thermal ALD of TiSi2 on Si-terminated C49-TiSi2(021) (axes a < c < b) from Ti(N(CH3)2)3Cp, then Si3H8, doses: 10 Pa for 2 s then 100 Pa for 10 s, with 5 s purges by a mean-field microkinetic model on optB88-vdW//rev-vdW-DF2 (worse than guessing on published processes) (remark: this model missed its lab check; the model has no sink for the precursor's carbon, so any that stays limits growth; no growth of TiSi2, with solid Si3N4 favoured; that may be false, as this functional puts deposition too far uphill) -> net per-cycle Si growth at 100 °C 0.00 atoms/nm², net per-cycle Ti growth at 100 °C 0.00 atoms/nm², net per-cycle Si growth at 300 °C 0.00 atoms/nm², net per-cycle Ti growth at 300 °C 0.00 atoms/nm²
thermal ALD cycle TiF4 → purge → Si2H6 → purge for Ti5Si3 on the Si/Ti-terminated (0001) surface of Ti5Si3, doses: 10 Pa for 2 s then 100 Pa for 10 s, with 5 s purges by a mean-field microkinetic model on RPBE//rev-vdW-DF2 (worse than guessing on published processes) (remark: this model missed its lab check; some by-products' volatility is assumed; self-limited growth, off the film's composition; the amount may depend on the film's assumed reach) -> net per-cycle Si growth at 400 °C 12 atoms/nm², net per-cycle Ti growth at 400 °C 6.2 atoms/nm²
thermal ALD of ZrSi2 on Si-terminated ZrSi2(021) (axes c < a < b) from Zr(CH3)2Cp2, then Si2Cl6, then H2, doses: 10 Pa for 2 s then 100 Pa for 10 s then 100 Pa for 10 s, with 5 s purges by a mean-field microkinetic model on r2SCAN+rVV10//rev-vdW-DF2 (worse than guessing on published processes) (remark: this model missed its lab check; the model has no sink for the precursor's carbon, so any that stays limits growth; no growth of ZrSi2, with solid C favoured; that may be false, as this functional puts deposition too far uphill) -> net per-cycle Si growth at 200 °C 0.00 atoms/nm², net per-cycle Zr growth at 200 °C 0.00 atoms/nm², net per-cycle Si growth at 300 °C 0.00 atoms/nm², net per-cycle Zr growth at 300 °C 0.00 atoms/nm²
thermal ALD cycle Ni(PF3)4 → purge → SiH3Cl → purge for NiSi on the Ni/Si-terminated (111) surface of NiSi, doses: 10 Pa for 2 s then 100 Pa for 10 s, with 5 s purges by a mean-field microkinetic model on optB88-vdW//rev-vdW-DF2 (worse than guessing on published processes) (remark: this model missed its lab check; no growth of NiSi; that may be false, as this functional puts deposition too far uphill) -> net per-cycle Si growth at 400 °C 0.020 atoms/nm²